With HSE, we obtain for Ruddlesden–Popper NaNdTiO4 (space group P4/nmm) a high-frequency relative permittivity of 3.91, an index of refraction of 1.98, a birefringence of 0.066, a reflectance in the transparent region below the gap of 0.108 and an electronic contribution to the polarizability of 10.6 Å³ per formula unit.
With r2SCAN + SOC, we obtain for Sb2AsSe2 (space group C2/m) (remark: The undoped crystal's own electrons and holes change the coefficient by 10 μV/K or more up to 10¹⁹ per cm³ at 300 K, up to 10¹⁹ at 600 K and up to 10²⁰ at 900 K, and the second set's often at heavier doping and lower temperature too. Those values, of which some even have their sign reversed, hang on the gap, and on giving electrons and holes the same relaxation time. r2SCAN usually makes a gap too narrow. HSE06 gives these bands a gap of 0.29 eV) a S_undoped(300 K) of -132 μV K⁻¹, a S_undoped(600 K) of -94 μV K⁻¹ and a S_undoped(900 K) of -79 μV K⁻¹.
Calculations on La4MnOSe6 (space group P63mc) with r²SCAN yield a root-mean-square displacement of lanthanum along the c axis at 298 K of 0.097 angstrom, a La RMS displacement ⊥ c at 298 K of 0.119 angstrom, a root-mean-square displacement of manganese along the c axis at 298 K of 0.124 angstrom, a Mn RMS displacement ⊥ c at 298 K of 0.122 angstrom, a root-mean-square displacement of oxygen along the c axis at 298 K of 0.094 angstrom and an O RMS displacement ⊥ c at 298 K of 0.092 angstrom.
Calculations on Ag2CdSiS4 (space group I-42m) with r²SCAN yield a piezoelectric stress coefficient e33 maximized over crystal orientation of 0.36 C/m², a longitudinal piezoelectric d constant maximised over direction of 8.6 pC/N, a maximum shear piezoelectric charge constant of 17.1 pC/N, a magnitude of the piezoelectric charge constant under hydrostatic pressure of 0.0 pC/N, a longitudinal piezoelectric g constant maximised over direction of 103 mV m/N and a largest squared electromechanical coupling coefficient for thickness vibration of 1.7 %.
With r²SCAN, we obtain for MgPdO3 (space group R3c) a specific isochoric heat capacity cv at T = 298 K of 0.503 kJ/(kg K).
With r2SCAN+rVV10, we obtain for spinel Ho2MgSe4 (remark: without LO-TO splitting) a maximum zone-center phonon frequency (no LO-TO splitting) of 261 cm⁻¹.
Calculations on Y2MgSnO6 (space group R3) with r²SCAN (remark: signs depend on the cell's orientation) yield a nonlinear optical coefficient d31 of -0.96 pm/V, a nonlinear optical coefficient d11 of 0.96 pm/V, a nonlinear optical coefficient d33 of 0.74 pm/V and a nonlinear optical coefficient d22 of -0.07 pm/V.
Calculations on mobile electrons in K2NaTlF6 (space group Fm-3m) with r2SCAN + SOC yield a S (900 K, doping 1e+18 cm⁻³) of -602 μV K⁻¹, a S (900 K, doping 1e+19 cm⁻³) of -404 μV K⁻¹, a S (900 K, doping 1e+20 cm⁻³) of -214 μV K⁻¹ and a S (900 K, doping 1e+21 cm⁻³) of -68 μV K⁻¹.
Calculations on BaIrF6 (space group R-3m) with r²SCAN (remark: has imaginary modes) yield a most negative phonon frequency of -47 cm⁻¹ and a highest phonon frequency ω_max of 633 cm⁻¹.
Calculations on Sc2Te3 (space group P21/m) with r2SCAN+rVV10 yield a specific isochoric heat capacity cv at T = 298 K of 0.253 kJ/(kg K).
Calculations on Sr2HfSnO6 (space group P21/c) (temperature: 300 K) with r²SCAN yield a wavenumber below which modes carry 50% of the heat in a polycrystal with 100 nm grains of 82 cm⁻¹ and a wavenumber below which modes carry 90% of the heat in a polycrystal with 100 nm grains of 321 cm⁻¹.
Calculations on mobile electrons in C14 HfAl2 (space group P63/mmc) with HSE06 + SOC yield a maximum S²σ/τ at room temperature of 6.2 ×10¹⁰ W/(m K² s), a maximum S²σ/τ at 600 K of 13 ×10¹⁰ W/(m K² s) and a maximum S²σ/τ at 900 K of 14 ×10¹⁰ W/(m K² s).
With HSE06 + SOC, we obtain for BiCuW2O8 (space group P-1) a conductivity-to-relaxation-time ratio (undoped, most conductive direction, 900 K) of 0.00033 ×10¹⁸ per Ω m s, a σ2/τ (undoped, 900 K) of 8.7e-05 ×10¹⁸ per Ω m s and an undoped electrical conductivity normalised by relaxation time τ (third principal axis, 900 K) of 7.6e-05 ×10¹⁸ per Ω m s.
With r2SCAN+rVV10 and r2SCAN, we obtain for Sr4GeP4 (space group P42/nmc) a Fröhlich α (electrons) of 1.23, an electron polaron binding energy of 41 meV, an effective mass of the electron polaron of 0.94 m_e, a hole Fröhlich parameter αh of 1.42, a h⁺ polaron binding energy of 47 meV and an effective mass of the hole polaron of 1.5 m_e.
Calculations on electrons in Ag2AlF5 (space group Immm) with HSE06 + SOC yield a S (300 K, doping 1e+18 cm⁻³) of -424 μV K⁻¹, a S (300 K, doping 1e+19 cm⁻³) of -232 μV K⁻¹ and a S (300 K, doping 1e+20 cm⁻³) of -79 μV K⁻¹.
With HSE06 + SOC, we obtain for mobile electrons in Na2SiO2(OH)2·4H2O (space group P-1) a maximum S²σ/τ at room temperature of 3.0 ×10¹⁰ W/(m K² s), a maximum S²σ/τ at 600 K of 8.3 ×10¹⁰ W/(m K² s) and a maximum S²σ/τ at 900 K of 15 ×10¹⁰ W/(m K² s).
Calculations on holes in Cd4Te2SeS (space group I-42m) with r2SCAN + SOC (remark: The undoped crystal's own electrons and holes change the coefficient by 10 μV/K or more up to 10¹⁸ per cm³ at 900 K, and the second set's often at heavier doping and lower temperature too. Those values hang on the gap, and on giving electrons and holes the same relaxation time. r2SCAN usually makes a gap too narrow. HSE06 gives these bands a gap of 1.16 eV) yield a S (900 K, doping 1e+18 cm⁻³) of 494 μV K⁻¹, a S (900 K, doping 1e+19 cm⁻³) of 452 μV K⁻¹, a S (900 K, doping 1e+20 cm⁻³) of 269 μV K⁻¹ and a S (900 K, doping 1e+21 cm⁻³) of 126 μV K⁻¹.
Calculations on mobile electrons in AlN (space group R3m) with r2SCAN + SOC yield a S (300 K, doping 1e+18 cm⁻³) of -493 μV K⁻¹, a S (300 K, doping 1e+19 cm⁻³) of -297 μV K⁻¹, a S (300 K, doping 1e+20 cm⁻³) of -123 μV K⁻¹ and a S (300 K, doping 1e+21 cm⁻³) of -28 μV K⁻¹.
Calculations on In2Ga4O9 (space group P-3c1) with r²SCAN yield a highest phonon frequency ω_max of 681 cm⁻¹, an average phonon frequency of 362 cm⁻¹, a Debye temperature from the first moment of the phonon density of states of 694 K, a max. phononic bandgap width of 0 cm⁻¹, a zero-point vibrational energy (ZPVE) of 67.3 meV/atom and a specific isochoric heat capacity cv at T = 298 K of 0.437 kJ/(kg K).
Calculations on holes in BaLaCuTeS2 (space group Cmcm) with r2SCAN + SOC (remark: The undoped crystal's own electrons and holes change the coefficient by 10 μV/K or more up to 10¹⁸ per cm³ at 900 K, and the second set's often at heavier doping and lower temperature too. Those values hang on the gap, and on giving electrons and holes the same relaxation time. r2SCAN usually makes a gap too narrow. HSE06 gives these bands a gap of 1.60 eV) yield a S (600 K, doping 1e+18 cm⁻³) of 617 μV K⁻¹, a S (600 K, doping 1e+19 cm⁻³) of 419 μV K⁻¹, a S (600 K, doping 1e+20 cm⁻³) of 224 μV K⁻¹ and a S (600 K, doping 1e+21 cm⁻³) of 63 μV K⁻¹.
With r2SCAN+U, we obtain for K2MnV2O7 (space group P-421m) a net spin moment of 0.00 μ_B/atom.
With r2SCAN + SOC, we obtain for holes in ErBi2O4Br (space group P4/mmm) a S (600 K, doping 1e+18 cm⁻³) of 688 μV K⁻¹, a S (600 K, doping 1e+19 cm⁻³) of 490 μV K⁻¹, a S (600 K, doping 1e+20 cm⁻³) of 296 μV K⁻¹ and a S (600 K, doping 1e+21 cm⁻³) of 133 μV K⁻¹.
Calculations on ZnBeS2 (space group Pmn21) (at 300 K) with r²SCAN yield a 100 × F_cubic/F_harmonic at classical thermal displacements of 17, a four-phonon share of heat-carrying phonon scattering in per cent of 6 and a percentage of lattice thermal conductivity from wave-like tunnelling of 0.00.
With HSE06 + SOC, we obtain for HgBeTe2 (space group I-42d) a S_undoped(900 K) of -171 μV K⁻¹.
With HSE06 + SOC, we obtain for mobile electrons in ZnBeSe2 (space group Pna21) a S (300 K, doping 1e+18 cm⁻³) of -293 μV K⁻¹, a S (300 K, doping 1e+19 cm⁻³) of -129 μV K⁻¹, a S (300 K, doping 1e+20 cm⁻³) of -114 μV K⁻¹ and a S (300 K, doping 1e+21 cm⁻³) of -51 μV K⁻¹.
Calculations on BeAl2S4 (space group I-42m) (at 600 K) with r²SCAN yield a lattice thermal conductivity along the a axis of 12 W/m-K, a κL along b of 12 W/m-K and a κph ∥ c of 12 W/m-K.
Calculations on Rb2CoSe2 (space group Ibam) with r2SCAN+rVV10 yield a specific isochoric heat capacity cv at T = 298 K of 0.312 kJ/(kg K).
With r²SCAN, we obtain for zircon-type GdVO4 a (s11 + s12) at T = 0 K of 4.26 1/TPa, a s13(0 K) of -1.18 1/TPa and a s33(0 K) of 3.92 1/TPa.
Calculations on holes in double perovskite Sr2NdTaO6 with HSE (remark: The holes are so heavy that they may hop rather than move in bands, which the calculation assumes) yield a S (300 K, doping 1e+18 cm⁻³) of 786 μV K⁻¹, a S (300 K, doping 1e+19 cm⁻³) of 587 μV K⁻¹, a S (300 K, doping 1e+20 cm⁻³) of 389 μV K⁻¹ and a S (300 K, doping 1e+21 cm⁻³) of 195 μV K⁻¹.
Calculations on holes in w-InN with HSE06 + SOC yield a S (300 K, doping 1e+18 cm⁻³) of 609 μV K⁻¹, a S (300 K, doping 1e+19 cm⁻³) of 412 μV K⁻¹, a S (300 K, doping 1e+20 cm⁻³) of 222 μV K⁻¹ and a S (300 K, doping 1e+21 cm⁻³) of 74 μV K⁻¹.
With r²SCAN, we obtain for SrZn(OH)4·H2O (space group P-1) (remark: without LO-TO splitting) a maximum zone-center phonon frequency (no LO-TO splitting) of 3798 cm⁻¹.
With HSE06 + SOC, we obtain for holes in As2Te2S (space group P-1) a S (600 K, doping 1e+18 cm⁻³) of 571 μV K⁻¹, a S (600 K, doping 1e+19 cm⁻³) of 389 μV K⁻¹, a S (600 K, doping 1e+20 cm⁻³) of 200 μV K⁻¹ and a S (600 K, doping 1e+21 cm⁻³) of 66 μV K⁻¹.